Simulation summary

[DFT (LDA)] AuNiSn2 (No. 187), -3.6% (0001) biaxial strain: density of electronic states g(E) within roughly 0.2 eV on either side of the Fermi level = 0.392 states/eV per atom
[AM05] AgHgS (No. 63): highest phonon frequency at q = 0 for the cell used in the calculation = 312.0 1/cm
[DFT (PBEsol)] PrBi2O4I (No. 123), P = 12 GPa: magnetic moment = 0.2 Bohr magnetons per atom
[DFT (PBE)] zinc-blende aluminium arsenide, +1.5% shear deformation between [001] and [110]: static relative permittivity = 12; vs measured: unstrained AlAs (zincblende, F-43m): static permittivity 10.06
[DFT (r2SCAN)] HfZrSi2O8 (No. 6): enthalpy of formation = -3.3 eV atom⁻¹
[rev-vdW-DF2] Cu2SnHfO4 (No. 8): volume per atom = 14 Å^3/atom
[GFN1-xTB (tight binding)] ZrTi4N5 (I4/m), +1% biaxial strain in the (001) plane: volume per atom = 9 Å^3/atom
[DFT (PBEsol)] B2AsSb (No. 156): lowest zone-center optical phonon frequency (negative if imaginary) = 104.7 1/cm